DFT results

DFT (PBEsol) predicts that tantalum niobium ruthenium antimonide (TaNb$_3$Ru$_4$Sb$_4$) in P$\bar{4}$3m has an incompressibility of 188 GPa. Experiment gives Be (P63/mmc) a bulk modulus of 110 GPa (hcp). PET-OMAD-S (machine-learned potential) predicts that Be in P63/mmc has an incompressibility of 120 GPa. DFT (PBEsol) predicts that ordered Rb$_{0.5}$Na$_{0.5}$Br in P4/mmm has a Debye temperature derived from elastic moduli of 163.1 K. PET-OMAD-S (machine-learned potential) gives indium gallium aluminum arsenide (InGa$_2$AlAs$_4$) in P$\bar{4}$m2 an incompressibility of 62 GPa. MS2 gives cubic BAs in F-43m (+0.8% biaxial strain in the (111) plane) a directional harmonic mean hole mass ⟨1/m$_h$*⟩⁻¹ of 0.256 m0, an elastic strain energy of 1.749 meV/atom and an average in-plane stress (tensile positive) of 3.034 GPa. DFT (PBEsol) gives CuTaW$_2$ intermetallic in P4mm an incompressibility of 255 GPa. DFT (LDA) gives Zn4TeSe3 in P-43m an incompressibility of 67 GPa. In the lab, CsF (Fm-3m) shows a density of 4.64 g/cm³ (single crystal) and a = 6.01 Å (cF8). DFT (PBEsol) predicts that rocksalt cesium fluoride has a density ρ of 4.804 g/cm³, a ⟨d$_{NN}$⟩ of 2.972 Å, an a of 5.944 Å and an average distance from the Cs site to its 6 nearest neighbors of 2.972 Å.